DFT results

theta-Al₂O₃, (100) facet, film thickness 11.6 Å | r²SCAN | electron affinity: 1.94 eV [experiment: Al2O3 (amorphous): electron affinity 3 eV]
In5P4Sb in R3m | PBEsol | elastic constant C44: 24.17 GPa
Cd2ZnS2Se in I-4m2, (100) surface, 6.1 Å film | HSE06@PBE | electron affinity: 3.82 eV
Pd, (001) facet, film thickness 9.7 Å | PBEsol | mean distance to the nearest neighbour: 2.720 Å | distance between the film's outermost nuclei: 7.668 Å | shortest distance between two atoms: 2.717 Å
C15 Au₂Pb, neutral Au vacancy, Pb-rich limit, 24-atom supercell | PET-OMat-S+D3(BJ) (machine-learned potential) | defect formation energy: 0.62 eV
CoAlO3 in R-3, (0001) surface, 4.3 Å film | PBEsol | ionization potential: 3.89 eV
Bi₂Se₂Te, 2D slab | SCAN | ionization potential: 6.18 eV
Al2Ga2P3As in Amm2 | PBE | volume: 21.7 Å³ per atom